Computed values

m-zirconium oxide, Fe interstitial (Feᵢ), q = +3, S = 3/2, without phonon–carrier scattering, n_def = 1×10²⁰ cm⁻³ by HSE06 (partly with r²SCAN force constants) + T-matrix and Boltzmann transport (remark: the same calculation in r2SCAN missed its lab check on dopants that give free carriers; the defect's scattering is probably a little low; leaves out scattering by the defect's spin or reorientation; the host's anharmonic force constants fit less well than usual) => average inverse phonon lifetime due to defects at 1.5 THz 4.6 ns⁻¹, average inverse phonon lifetime due to defects at 2 THz 13 ns⁻¹, average inverse phonon lifetime due to defects at 3 THz 82 ns⁻¹, average inverse phonon lifetime due to defects at 4 THz 130 ns⁻¹, average inverse phonon lifetime due to defects at 6 THz 180 ns⁻¹, average inverse phonon lifetime due to defects at 8 THz 170 ns⁻¹
monoclinic hafnium dioxide, As interstitial (Asᵢ), charge +3, defect conc. 1E20 cm-3, w/o free-carrier scattering by PBEsol (partly with r²SCAN force constants) + T-matrix and Boltzmann transport (remark: the same calculation in r2SCAN missed its lab check on dopants that give free carriers; the defect's scattering is probably a little low; the host's anharmonic force constants fit less well than usual) => average inverse phonon lifetime due to defects at 1.5 THz 8.5 ns⁻¹, average inverse phonon lifetime due to defects at 2 THz 36 ns⁻¹, average inverse phonon lifetime due to defects at 3 THz 130 ns⁻¹, average inverse phonon lifetime due to defects at 4 THz 140 ns⁻¹, average inverse phonon lifetime due to defects at 6 THz 150 ns⁻¹, average inverse phonon lifetime due to defects at 8 THz 190 ns⁻¹
ZnInGaO₄ (IGZO) (R3m), Ba substitutional on In (Ba_In), ordered host, 1×10²⁰ defects per cm³ in charge state -1, excluding free-carrier scattering by HSE06 (partly with r²SCAN force constants) + T-matrix and Boltzmann transport (remark: the same calculation in r2SCAN missed its lab check on dopants that give free carriers; the defect's scattering is probably a little low; the real, disordered material conducts heat much less well) => average inverse phonon lifetime due to defects at 0.5 THz 0.015 ns⁻¹, average inverse phonon lifetime due to defects at 1 THz 0.43 ns⁻¹, average inverse phonon lifetime due to defects at 1.5 THz 4.8 ns⁻¹, average inverse phonon lifetime due to defects at 2 THz 5.7 ns⁻¹, average inverse phonon lifetime due to defects at 3 THz 41 ns⁻¹, average inverse phonon lifetime due to defects at 4 THz 56 ns⁻¹
B3 aluminium antimonide, Mg interstitial (Mgᵢ), charge +2, defect conc. 1E20 cm-3, w/o free-carrier scattering by r²SCAN + T-matrix and Boltzmann transport (remark: this method missed its lab check on dopants that give free carriers; the defect's scattering is probably a little low) => average inverse phonon lifetime due to defects at 0.5 THz 0.013 ns⁻¹, average inverse phonon lifetime due to defects at 1 THz 0.36 ns⁻¹, average inverse phonon lifetime due to defects at 1.5 THz 4.8 ns⁻¹, average inverse phonon lifetime due to defects at 2 THz 24 ns⁻¹, average inverse phonon lifetime due to defects at 3 THz 67 ns⁻¹
beta-Ga2O3 (C2/m), interstitial Zn, charge +2, no free-carrier scattering, 1e20 defects/cm³ by HSE06 (partly with r²SCAN force constants) + T-matrix and Boltzmann transport (remark: the same calculation in r2SCAN missed its lab check on dopants that give free carriers; the defect's scattering is probably a little low) => average inverse phonon lifetime due to defects at 1.5 THz 12 ns⁻¹, average inverse phonon lifetime due to defects at 2 THz 83 ns⁻¹, average inverse phonon lifetime due to defects at 3 THz 190 ns⁻¹, average inverse phonon lifetime due to defects at 4 THz 160 ns⁻¹, average inverse phonon lifetime due to defects at 6 THz 150 ns⁻¹